r2SCAN+rVV10//rev-vdW-DF2 run on Br* on Mo(110) with 14.3 pre-adsorbed Si* per nm², slab cell with a surface area of 1.12 nm² (remark: the same calculation in rev-vdW-DF2 missed its lab check on clean surfaces) finished: adsorption energy (negative if bound) = -2.95 eV, change in adsorption energy from the clean surface (positive if weaker) = 1.29 eV
r2SCAN+rVV10 run on IF₅ on α-cristobalite SiO₂(101) with 4.9 single silanols per nm², adsorbed without dissociation, 0.61/nm² (remark: this method missed its lab check) finished: adsorption energy (negative if bound) = -0.72 eV
rev-vdW-DF2//r2SCAN+rVV10 run on XeF₂ on Si(110) terminated by one H atom per surface Si atom, adsorbed without dissociation, 0.80/nm² (remark: not checked against measurements; at best metastable, as a reacted form is lower in r2SCAN+rVV10) finished: adsorption energy (negative if bound) = -0.20 eV
ωB97M-V//r2SCAN+rVV10 run on tricarbonyl(2,3-dimethylbutadiene)ruthenium adsorbed on hydroxylated anatase TiO2(001), with 4.7 terminal OH per nm², adsorbed without dissociation, 0.78/nm² (remark: not checked against measurements; the real surface's reconstruction is left out) finished: adsorption energy (negative if bound) = -0.79 eV
optB88-vdW//rev-vdW-DF2 run on MoF₅/MoSi₂(101̄1) (hexagonal phase, Si termination) (remark: the same calculation in rev-vdW-DF2 missed its lab check; the surface itself rearranges) finished: adsorption energy (negative if bound) = -2.46 eV, formation energy (against Mo(s), HF(g) and H2(g)) = -3.50 eV
optB88-vdW//rev-vdW-DF2 run on RuO₄ on O/Ru(0001) at an O precoverage of 5.9 atoms/nm², slab cell with a surface area of 1.02 nm² (remark: the same calculation in rev-vdW-DF2 missed its lab check on clean surfaces; a bond is so stretched that an adsorbate may be little more than its pieces; an adsorbed state may be short-lived; a ligand has nearly left the adsorbed molecule) finished: adsorption energy (negative if bound) = -3.42 eV
r2SCAN+rVV10//rev-vdW-DF2 run on adsorbed SiH₃N(CH₃)₂ on Ni/Si-terminated NiSi(111) (remark: the same calculation in rev-vdW-DF2 missed its lab check; some starts fell apart, so it may be short-lived) finished: adsorption energy (negative if bound) = -1.40 eV, formation energy (against CH4(g), NH3(g), SiH4(g) and H2(g)) = 0.46 eV
RPBE-D3//r2SCAN+rVV10 run on NMe3 adsorbed on bare α-Al2O3(0001), adsorbed without dissociation, 0.73/nm² finished: adsorption energy (negative if bound) = -2.08 eV
optB88-vdW//rev-vdW-DF2 run on CO2 adsorbed on Rh(111) precovered with 9.9 CO per nm², 1.01 nm² cell (remark: the same calculation in rev-vdW-DF2 missed its lab check on clean surfaces) finished: adsorption energy (negative if bound) = -0.36 eV, change in adsorption energy from the clean surface (positive if weaker) = -0.13 eV
r2SCAN+rVV10 run on NH2 adsorbed on GaN(0001), with NH2 on three in four of the top Ga atoms and NH3 on the rest, adsorbed without dissociation, 0.95/nm² (remark: not checked against measurements; the slab has an unscreened polarization field) finished: adsorption energy (negative if bound) = -0.27 eV
r2SCAN+rVV10//rev-vdW-DF2 run on CoH(PF3)4 adsorbed on Co/Si-terminated CoSi(100) precovered with 15.4 Si per nm², 1.56 nm² cell (remark: the same calculation in rev-vdW-DF2 missed its lab check on clean surfaces; the layer is metastable; the slab's lower magnetic state isn't used) finished: adsorption energy (negative if bound) = -0.70 eV, change in adsorption energy from the clean surface (positive if weaker) = 0.13 eV
r2SCAN+rVV10 run on RuO4 adsorbed on bare cubic TaN(100), distorted, coverage 0.65 per nm², intact (remark: this method missed its lab check; partly dissociated, with a bond stretched by over 18%; the thin slab distorts; the surface is metastable, as it has a lower form; a bond of the surface opens) finished: adsorption energy (negative if bound) = -12.13 eV
ωB97M-V//r2SCAN+rVV10 run on SiH(NMe2)3 adsorbed on a free monolayer of MoS2, adsorbed without dissociation, 0.72/nm² (remark: not checked against measurements) finished: adsorption energy (negative if bound) = -0.74 eV
optB88-vdW//rev-vdW-DF2 run on Si3H8 adsorbed on Si-terminated CoSi2(111) precovered with 6.3 CH2CHCH2 per nm², 1.12 nm² cell (remark: the same calculation in rev-vdW-DF2 missed its lab check on clean surfaces; the surface itself rearranges; the search may have missed a lower arrangement of the layer) finished: adsorption energy (negative if bound) = -0.64 eV, change in adsorption energy from the clean surface (positive if weaker) = -0.01 eV
r2SCAN+rVV10//rev-vdW-DF2 run on chd adsorbed on Ir(111) precovered with 11.6 F per nm², 1.03 nm² cell, chd: 1,3-cyclohexadiene (remark: the same calculation in rev-vdW-DF2 missed its lab check on clean surfaces) finished: adsorption energy (negative if bound) = -3.78 eV, change in adsorption energy from the clean surface (positive if weaker) = -0.82 eV
r2SCAN+rVV10 run on PH₃ on fluorinated cubic bixbyite In₂O₃(111) with F_br at 3.4 nm⁻², adsorbed without dissociation, 0.56/nm² (remark: not checked against measurements) finished: adsorption energy (negative if bound) = -0.85 eV
HSE06-D3//r2SCAN+rVV10 run on Sn(NMe2)4 adsorbed on amorphous HfO2 with 6.7 OH per nm², adsorbed without dissociation, 0.84/nm² (remark: not checked against measurements; one small patch, and a learned potential made the glass; at best metastable, as a reacted form is lower in r2SCAN+rVV10; a bond of the surface opens) finished: adsorption energy (negative if bound) = -1.86 eV
RPA@PBEsol//r2SCAN+rVV10 run on SiH₄ on mono-Cl-terminated Ge(100)-(2×1), both dimer atoms carrying one Cl each, adsorbed without dissociation, 0.78/nm² (remark: not checked against measurements) finished: adsorption energy (negative if bound) = -0.11 eV
rev-vdW-DF2//r2SCAN+rVV10 run on (2,4-dimethylpentadienyl)(ethylcyclopentadienyl)ruthenium adsorbed on Si0.5Ge0.5(100)-(2×1), with one H on each dimer atom, adsorbed without dissociation, 0.82/nm² (remark: not checked against measurements; one random arrangement of the alloy) finished: adsorption energy (negative if bound) = -0.56 eV
rev-vdW-DF2 run on 3-hexyne adsorbed on TiN(111), with a full layer of NH in the places of the next N, coverage 0.68 per nm², intact (remark: not checked against measurements; an idealized termination) finished: adsorption energy (negative if bound) = -0.50 eV
RPBE//rev-vdW-DF2 run on H2O adsorbed on Ru/Si-terminated CsCl-type RuSi(110) (remark: the same calculation in rev-vdW-DF2 missed its lab check) finished: adsorption energy (negative if bound) = -0.06 eV
RPBE//rev-vdW-DF2 run on Ni(tmeda)Cl2 adsorbed on Al/Ni-terminated NiAl(110) precovered with 6.1 Cl per nm², 1.64 nm² cell, tmeda: tetramethylethylenediamine (remark: the same calculation in rev-vdW-DF2 missed its lab check on clean surfaces; the search may have missed a lower arrangement of the layer; may be bound too weakly, as this method favours another spin) finished: adsorption energy (negative if bound) = 0.06 eV, change in adsorption energy from the clean surface (positive if weaker) = 0.14 eV